{"formula": "gaseous SnCl3(SMe)⁻", "case": "doublet, anion of: trichloro(methanethiolato)tin", "xc": "ωB97X-D3(BJ)", "center-to-ligand d_min(Sn–Cl) [Å]": 2.405, "longest Sn–Cl distance from the central atom to a ligand [Å]": 2.523, "interatomic distance d(Sn-S) [Å]": 2.417, "narrowest Cl–Sn–Cl angle [deg]": 99, "maximum Cl–Sn–Cl valence angle [deg]": 151, "narrowest Cl–Sn–S angle [deg]": 95}
{"formula": "gaseous SnCl3I⁻", "case": "doublet, anion of: trichloroiodotin", "xc": "ωB97X-D3(BJ)", "center-to-ligand d_min(Sn–Cl) [Å]": 2.389, "longest Sn–Cl distance from the central atom to a ligand [Å]": 2.460, "interatomic distance d(Sn-I) [Å]": 2.884, "chlorine–tin–chlorine angle [deg]": 100, "narrowest Cl–Sn–I angle [deg]": 102, "largest chlorine–tin–iodine bond angle [deg]": 145}
{"formula": "gaseous SnCl2(thf)⁻", "case": "doublet, in loosely held pieces, anion of: dichloro(tetrahydrofuran)tin", "xc": "ωB97X-D3(BJ)", "minimum Sn-Cl distance [Å]": 2.481, "interatomic distance d(Sn-O) [Å]": 5.206}
{"formula": "gaseous SnCl2(OMe2)", "xc": "PBE0-D3(BJ)", "smallest Sn-Cl interatomic distance, central atom to ligand [Å]": 2.397, "maximum Sn-Cl distance between the central atom and its ligands [Å]": 2.411, "Sn-O bond distance, center to ligand [Å]": 2.381, "IAO charge on the central Sn [e]": 0.75, "Bader charge of the central Sn atom [e]": 1.25}
{"formula": "gaseous SnCl2(NH2)⁻", "case": "singlet, anion of: amidodichlorotin", "xc": "ωB97X-D3(BJ)", "center-to-ligand d_min(Sn–Cl) [Å]": 2.491, "longest Sn–Cl distance from the central atom to a ligand [Å]": 2.508, "interatomic distance d(Sn-N) [Å]": 2.091, "chlorine–tin–chlorine angle [deg]": 99, "narrowest Cl–Sn–N angle [deg]": 92, "largest chlorine–tin–nitrogen bond angle [deg]": 94}